Computed values

NiSnTeO6 (P-31c, #163) by HSE06 => ion-clamped dielectric constant 4.22, index of refraction (n) 2.05, birefringence magnitude 0.080, normal-incidence reflectivity from ε_∞ 0.119, electronic polarizability 12.2 Å³ per formula unit
In4Sn3O12 (P-1, #2) by r2SCAN => ΔH_f -1.82 eV/atom
WAlB (Cmcm) by PBEsol+SOC => (1/ρ)(dρ/dT) at 300 K 0.41 % per K, resistivity ρ at T = 77 K 3.0 micro-ohm cm, electrical resistivity ρ at 300 K of a 8 nm wire oriented along the most favourable of the three axes 28 micro-ohm cm, current-weighted average electron MFP ⟨ℓ⟩ at 300 K 12 nm, Drude momentum relaxation time at 300 K 20 fs, electronic thermal conductivity κ_e at 300 K estimated using the Wiedemann-Franz law 31 W/(m·K)
TlPt2S3 (P-3m1), holes by HSE06+SOC => maximum power factor divided by relaxation time at 300 K 20 ×10¹⁰ W/(m K² s), maximum power factor divided by relaxation time at 600 K 44 ×10¹⁰ W/(m K² s), maximum power factor divided by relaxation time at 900 K 51 ×10¹⁰ W/(m K² s)
Sc6SbS4 (Cmcm, #63) by r2SCAN => computed E_gap with SO coupling 0.00 eV
gadolinium disulfide (GdS2) (P21/c, #14) by r2SCAN (remark: without LO-TO splitting) => highest Γ-point phonon frequency 401 cm^-1
NbF4 (I4/mmm) by r2SCAN+rVV10 (remark: without LO-TO splitting) => highest Γ-point phonon frequency 647 cm^-1
Sr2MgGe2O7 melilite by r2SCAN (remark: signs depend on the cell's orientation) => frequency-doubling coefficient d14 0.16 pm/V
Li3AuO3 (P42/mnm, #136), positive charge carriers (holes) by HSE06+SOC => S at carrier concentration 1e+18 cm⁻³ and T = 900 K 772 uV/K, S at carrier concentration 1e+19 cm⁻³ and T = 900 K 574 uV/K, S at carrier concentration 1e+20 cm⁻³ and T = 900 K 376 uV/K, S at carrier concentration 1e+21 cm⁻³ and T = 900 K 183 uV/K
YP3O9 (Cc) by r2SCAN => c_V(298 K) 0.626 J/g·K
Mg5Al7O16 (P2/m, #10) by r2SCAN (remark: without LO-TO splitting) => highest Γ-point phonon frequency 753 cm^-1
Hf2PdSb3 (P-4m2, #115) by r2SCAN => plasma frequency 4.0 eV, ⟨v_F²⟩^(1/2) 0.54 ×10⁶ m/s, Fermi-level density of states g(E_F) summed over spin 0.45 per eV per atom, electron-phonon coupling strength 0.59, transport electron-phonon coupling constant 0.56, energy below which phonons contribute 50% of the transport coupling constant λ_tr 11 meV